Crystal, Functional, Remark, Adsorption free energy in the harmonic approximation at 200 °C and 10 Pa [eV], Adsorption free energy in the harmonic approximation at 300 °C and 10 Pa [eV], Adsorption free energy in the harmonic approximation at 400 °C and 10 Pa [eV]
NO on the Al/Cu-terminated (101) facet of the θ phase of CuAl2, RPBE//rev-vdW-DF2, the same calculation in rev-vdW-DF2 missed its lab check on binding energies, -0.90, -0.64, -0.38
Rh(CH2CHCH2)3 on the (111) surface of rhodium, rev-vdW-DF2, this method missed its lab check on binding energies, -0.57, -0.29, -0.02
HfCp2Cl2 adsorbed on Hf/N-terminated HfN(100), RPBE//rev-vdW-DF2, the same calculation in rev-vdW-DF2 missed its lab check on binding energies, 0.73, 1.00, 1.26
atomic Br adsorbed on Sc/Si-terminated ScSi(010) (axes c < a < b), rev-vdW-DF2, this method missed its lab check on binding energies, -3.39, -3.19, -2.99
Al(MeCp)Cl2 adsorbed on Al-terminated D023-ZrAl3(110), optB88-vdW//rev-vdW-DF2, the same calculation in rev-vdW-DF2 missed its lab check on binding energies, -1.02, -0.74, -0.47